First-principles data

r²SCAN+rVV10 gives the reaction O-H* + Mo(NtBu)2(NMe2)2 → O-Mo(NtBu)(NHtBu)(NMe2)2* (addition across a double bond) on α-cristobalite SiO2(101) with 4.9 single silanols per nm² (1.63 nm² cell) (remark: not checked against measurements) a pre-reaction adsorption energy, negative when bound of -1.20 eV, a ΔE_rxn from the separated reactants to the product of -1.39 eV and a reaction energy for the lowest-energy site found, from separated reactants to product of -1.59 eV.
RPBE//r²SCAN+rVV10 gives the reaction SiH3CH3(g) → SiH3* + CH3* (dissociative adsorption) at the two atoms of one dimer (bare Si and bare Si) on Si(001)-(2×1):H surface, apart from the reacting sites (2.36 nm² supercell) (remark: not checked against measurements) a pre-reaction adsorption energy, negative when bound of 0.18 eV and a ΔE_rxn from the separated reactants to the product of -1.69 eV.
RPBE//r²SCAN+rVV10 predicts that the reaction Si-H* + ZnEt2 → Si-ZnEt* + C2H6 (ligand exchange on a hydrogen-ended surface) on Si0.5Ge0.5(100)-(2×1):H surface (one H per dimer atom) (1.22 nm² supercell) (remark: not checked against measurements; one random arrangement of the alloy) has a pre-reaction adsorption energy, negative when bound of 0.46 eV, a reaction energy from separated reactants to separated products of -0.87 eV, a reaction energy from separated reactants to adsorbed products, before desorption of -0.58 eV and an E_des of the gaseous product of -0.29 eV.
ωB97M-V//r²SCAN+rVV10 predicts that the reaction N-HfCl(NH2)2* + NH3 → N-Hf(NH2)3* + HCl (co-reactant's ligand exchange; following N-H* + HfCl4 → N-HfCl3* + HCl and then N-HfCl3* + NH3 → N-HfCl2(NH2)* + HCl and then N-HfCl2(NH2)* + NH3 → N-HfCl(NH2)2* + HCl; the grafted Hf is bonded to one N and three NH2 of the surface) on β-Si3N4(0001) substrate with reactive-site densities of 6.0 NH2/nm² and 6.0 NH/nm² (1.50 nm² supercell) (remark: not checked against measurements) has a pre-reaction adsorption energy, negative when bound of -0.47 eV, a reaction energy from separated reactants to separated products of 1.61 eV, a reaction energy from separated reactants to adsorbed products, before desorption of -0.15 eV and an E_des of the gaseous product of 1.76 eV.